Computed values

- Hf(HBr)(NH₂)Br₂ on Hf/N-terminated HfN(100): rev-vdW-DF2 (remark: a structure isn't fully relaxed; a bond is so stretched that an adsorbate may be little more than its pieces; some starts fell apart, so it may be short-lived) shortest Hf–N bond length between adsorbate and surface 2.14 angstrom, shortest bond between an Hf atom of the adsorbate and an Hf atom of the surface 3.12 angstrom, shortest Br–Hf bond length between adsorbate and surface 2.78 angstrom, shortest N–Hf bond length between adsorbate and surface 2.25 angstrom, r_max(Hf–Br), adsorbate-internal bonds 2.65 angstrom, Hf-N bond length of the adsorbed species 2.23 angstrom